Calculated properties

Compound; Symmetry; Functional; Longitudinal speed of sound in a polycrystal [km/s]; Transverse speed of sound in a polycrystal [km/s]; Elastic Debye temperature [K]
Ti2Ni3Pd3; C222, no. 21; hybrid DFT (HSE06); 5.715; 2.942; 415.0
perovskite LiNiH3; -; PET-OMat-S (machine-learned potential); 7.309; 4.355; 758.7
HfZr5N2; C2; DFT (PBEsol); 5.482; 2.918; 373.1
KBaV2O6; Fm-3m, no. 225; PET-OMat-S (machine-learned potential); 7.663; 4.559; 654.6
Fe2CoSn; F-43m, no. 216; PET-OMat-S (machine-learned potential); 5.068; 2.722; 381.9
Ga3Al3P4Sb2; Pmm2, no. 25; DFT (PBEsol); 5.652; 3.216; 375.4
Ga2Al3As5; Cm, no. 8; HSE03; 5.571; 3.237; 375.9
LiTiRuSb; F-43m, no. 216; PET-OMat-S+D3(BJ) (machine-learned potential); 5.636; 3.058; 414.2